Simulation summary

InGaZnO<sub>4</sub> (amorphous, low density, 5.24 g/cm³), O atom (neighbours Ga at 1.80 Å (which has 4 O), Zn at 1.93 Å (4 O), Zn at 1.93 Å (4 O); 2.57 Å from the defect) at an O vacancy holding one H (charge +1; as H on metal; the missing O was bonded to 1 Ga and 2 Zn; nearest metals Ga at 1.6 Å, Zn at 2.0 Å, Zn at 2.1 Å, Zn at 3.4 Å and Ga at 3.6 Å) | HSE06 on r2SCAN geometries (remark: such values missed their lab check; a learned potential made the glass) | ¹⁷O quadrupolar coupling constant C_Q: 5.71 MHz | electric-field-gradient (EFG) asymmetry η: 0.48
amorphous mixed oxide of indium, gallium and zinc in the atomic proportions 3:1:1, O atom (of a hydroxyl; neighbours Ga at 1.94 Å (which has 4 O), Zn at 2.06 Å (4 O); H at 0.972 Å; 0.97 Å from the defect) at interstitial H (charge +1; as a hydroxyl; nearest metals Ga at 2.4 Å, Zn at 2.7 Å, Zn at 2.8 Å, Zn at 2.9 Å and Ga at 3.0 Å) | LAK on r2SCAN geometries (remark: such values missed their lab check; a learned potential made the glass; the sign means little, as η is near 1) | ¹⁷O quadrupolar coupling constant C_Q: -6.36 MHz | electric-field-gradient (EFG) asymmetry η: 0.79
amorphous In-Ga-Zn oxide (In:Ga:Zn = 5:1:6), O atom (bonded to 1 Ga and 3 Zn; 3.99 Å from the defect) at an O vacancy holding one H (charge -1; as H on metal; the missing O was bonded to 1 In, 1 Ga and 2 Zn; nearest metals Zn at 2.0 Å, In at 2.1 Å, Zn at 2.3 Å, Ga at 2.4 Å and Zn at 2.9 Å) | LAK on r2SCAN geometries (remark: such values missed their lab check; a learned potential made the glass; it may ionize in a larger cell; metals trap two of the electrons, and in HSE06 such forms are almost never as stable as charge +1) | ¹⁷O quadrupolar coupling constant C_Q: 4.38 MHz
amorphous mixed oxide of indium, gallium and zinc in the atomic proportions 3:1:2, O atom (bonded to 1 In and 2 Ga; 3.87 Å from the defect) at interstitial H (charge +1; as a hydroxyl; nearest metals Zn at 2.2 Å, Ga at 2.5 Å, Ga at 2.8 Å, Zn at 2.8 Å and In at 3.0 Å) | LAK on r2SCAN geometries (remark: such values missed their lab check; a learned potential made the glass; the sign means little, as η is near 1) | ¹⁷O quadrupolar coupling constant C_Q: -4.42 MHz
amorphous In-Ga-Zn oxide (In:Ga:Zn = 10:1:1), O atom (bonded to 3 In; 3.83 Å from the defect) at interstitial H (charge +1; as a hydroxyl; nearest metals In at 2.6 Å, In at 2.7 Å, In at 2.7 Å, Ga at 2.9 Å and In at 3.0 Å) | LAK on r2SCAN geometries (remark: such values missed their lab check; a learned potential made the glass) | ¹⁷O quadrupolar coupling constant C_Q: 2.02 MHz
amorphous In-Ga oxide (In:Ga = 2:1), O atom (bonded to 2 In and 1 Ga at 1.83 to 2.11 Å), defect-free, quenched sample 1 | LAK on r2SCAN geometries (remark: such values missed their lab check; a learned potential made the glass) | ¹⁷O quadrupolar coupling constant C_Q: 4.98 MHz
amorphous Ga-Zn oxide (Ga:Zn = 5:1), O atom (bonded to 3 Ga at 1.82 to 1.97 Å), defect-free, quenched sample 2 | HSE06 on r2SCAN geometries (remark: such values missed their lab check; a learned potential made the glass) | ¹⁷O quadrupolar coupling constant C_Q: 5.07 MHz
In-Zn-O in the amorphous phase (In:Zn at. ratio 1:3), O atom (bonded to 2 In and 2 Zn at 1.93 to 2.25 Å), melt-quench model no. 1, without defects | HSE06 on r2SCAN geometries (remark: such values missed their lab check; a learned potential made the glass; the sign means little, as η is near 1) | ¹⁷O quadrupolar coupling constant C_Q: -2.16 MHz
amorphous mixed oxide of indium, gallium and zinc in the atomic proportions 1:1:2, O atom (bonded to 1 In and 2 Ga at 1.83 to 2.05 Å), melt-quench model no. 5, without defects | HSE06 on r2SCAN geometries (remark: such values missed their lab check; a learned potential made the glass) | ¹⁷O quadrupolar coupling constant C_Q: 5.41 MHz
amorphous mixed oxide of indium, gallium and zinc in the atomic proportions 1:2:1, O atom (bonded to 2 In and 1 Ga; 3.57 Å from the defect) at an O vacancy (charge 0; the missing O was bonded to 3 In; nearest metals In at 1.8 Å, In at 2.0 Å, In at 2.6 Å, Ga at 3.4 Å and Ga at 4.0 Å) | HSE06 on r2SCAN geometries (remark: such values missed their lab check; a learned potential made the glass; includes a lasting rearrangement of the glass) | ¹⁷O quadrupolar coupling constant C_Q: 4.96 MHz
In-Ga-O in the amorphous phase (In:Ga at. ratio 1:2), O atom (bonded to 1 In and 2 Ga at 1.87 to 2.10 Å), melt-quench model no. 2, without defects | LAK on r2SCAN geometries (remark: such values missed their lab check; a learned potential made the glass) | ¹⁷O quadrupolar coupling constant C_Q: 4.81 MHz
In-Ga-O in the amorphous phase (In:Ga at. ratio 1:1), O atom (bonded to 2 In and 1 Ga at 1.92 to 2.24 Å), melt-quench model no. 1, without defects | HSE06 on r2SCAN geometries (remark: such values missed their lab check; a learned potential made the glass) | ¹⁷O quadrupolar coupling constant C_Q: 3.99 MHz
amorphous mixed oxide of indium, gallium and zinc in the atomic proportions 1:1:4, O atom (bonded to 2 Ga and 1 Zn; 3.14 Å from the defect) at an O vacancy holding two H (charge +2; as one H on metal and a hydroxyl; the missing O was bonded to 1 In and 3 Zn; nearest metals Zn at 1.9 Å, Zn at 2.0 Å, Zn at 2.4 Å, In at 2.6 Å and Ga at 3.1 Å) | LAK on r2SCAN geometries (remark: such values missed their lab check; a learned potential made the glass) | ¹⁷O quadrupolar coupling constant C_Q: 5.15 MHz
Ga-Zn-O in the amorphous phase (Ga:Zn at. ratio 1:2), O atom (bonded to 2 Ga and 1 Zn; to 1 Ga and 2 Zn without the defect; 2.28 Å from the defect) at an O vacancy (charge +2; the missing O was bonded to 2 Ga and 2 Zn; nearest metals Ga at 2.1 Å, Zn at 2.4 Å, Zn at 2.8 Å, Ga at 3.0 Å and Zn at 3.4 Å) | LAK on r2SCAN geometries (remark: such values missed their lab check; a learned potential made the glass; includes a lasting rearrangement of the glass; the sign means little, as η is near 1) | ¹⁷O quadrupolar coupling constant C_Q: -4.92 MHz
In-Zn-O in the amorphous phase (In:Zn at. ratio 1:1), O atom (bonded to 3 In and 1 Zn; 2.82 Å from the defect) at an O vacancy holding one H (charge +1; as H on metal; the missing O was bonded to 1 In and 3 Zn; nearest metals Zn at 1.7 Å, In at 2.2 Å, Zn at 2.4 Å, Zn at 2.5 Å and In at 3.3 Å) | r2SCAN meta-GGA (remark: such values missed their lab check; a learned potential made the glass) | ¹⁷O quadrupolar coupling constant C_Q: 2.42 MHz | electric-field-gradient (EFG) asymmetry η: 0.52
amorphous In-Ga-Zn oxide (In:Ga:Zn = 1:3:2), O atom (bonded to 2 Ga and 1 Zn; 3.37 Å from the defect) at interstitial H (charge -1; as H on metal; nearest metals Zn at 1.7 Å, Zn at 1.7 Å, Ga at 2.8 Å, Ga at 3.0 Å and Ga at 3.4 Å) | r2SCAN meta-GGA (remark: such values missed their lab check; a learned potential made the glass; usually not the lowest form at this charge) | ¹⁷O quadrupolar coupling constant C_Q: 6.21 MHz | electric-field-gradient (EFG) asymmetry η: 0.31